First-principles data

r2SCAN+rVV10 run on η-Hf3N2 in R-3m, -2% biaxial strain in the (0001) plane finished: mean density of states in a window of roughly ±0.2 eV centred on EF = 0.269 states/eV per atom